Computed values

| crystal | space group | system | method | remark | result |
|---|---|---|---|---|---|
| CaLaPd4Ga2(11-20) | #187 | t_film = 6.5 Å | HSE06 hybrid DFT | doubtful | DOS within ~0.2 eV of E_F 0.496 states/eV per atom |
| HfZr2NbN4 | R-3m | (11-20) surface, 4.8 Å film | TM | doubtful: it includes the strain energy of another functional's geometry | γ_surf 2.99 J/m2 |
| CoPt4 | #12 | Ag substitutional on Pt, 1 out of 24 | GGA-PBEsol | - | DOS within ~0.4 eV of E_F 1.280 states/eV per atom; spin polarization around the Fermi energy -27.94 %; total magnetic moment per cell 17.25 Bohr magnetons; maximum atom-resolved spin moment 2.008 Bohr magnetons |
| YNi4As2 | #136 | neutral vacant As site, 28 atoms per supercell, pure elements as reference | BEEF-vdW | doubtful: it includes the strain energy of another functional's geometry | energy of formation 2.36 eV |
| Ti5C3P2 | #166 | B substitutional on C (site 1 of 2), 1 out of 12 | r2SCAN meta-GGA | - | a-axis length 3.181 angstrom; unit-cell edge length c 41.66 angstrom; doped-site bond distance d_avg, averaged over the 6 nearest neighbours 2.214 angstrom; volumetric strain based on volume per atom 0.630 % |
| ScAgZn2 | Fm-3m | Lu substituting for Sc, 1 in 8 | r2SCAN+SOC | - | DOS within ~0.4 eV of E_F 0.352 states/eV per atom |
| WTaAs3(100) | #12 | t_film = 11.0 Å | HSE12s | - | computed energy gap 0.00 eV |
| TiTaWMo | #216 | - | r2SCAN meta-GGA | - | a-axis length 6.386 angstrom |
| Ba2SbSnP(100) | #11 | t_film = 14.7 Å | r2SCAN meta-GGA | - | computed energy gap 0.35 eV |
| AgBi2F8 | #12 | - | GGA-PBEsol | - | a-axis length 14.89 angstrom; b-axis length 3.594 angstrom; unit-cell edge length c 5.860 angstrom; density 7.506 g cm⁻³; avg. NN distance r_NN 2.294 angstrom; ∠(a, c) of the conventional cell 106.9 ° |
| GeSi2(010) | #11 | d_slab = 7.8 Å, hydrogen termination | HISS | - | computed energy gap 2.22 eV |
| In2Al3P2As3 | #5 | neutral P self-interstitial, 30 atoms per supercell, pure elements as reference | HSE06 hybrid DFT | - | energy of formation 2.98 eV |
| Nb3Ir | Pm-3n | Ta substituting for Nb, 1 in 24 | BEEF-vdW | doubtful: it includes the strain energy of another functional's geometry | ΔE_sub -0.07 eV |
| CaCu2In(001) | #51 | t_film = 7.2 Å | GGA-PBEsol | - | γ_surf 0.74 J/m2 |
| LaY5Al4 | P4/mmm | - | MACE-MPA-0 (machine-learned potential) | - | volume 26.1 Å³ per atom |
| Ba2TiSe4(100) | #139 | t_film = 7.4 Å | HSE06 hybrid DFT | doubtful: the cell's symmetry or starting geometry may have kept it from a lower structure | computed energy gap 0.46 eV |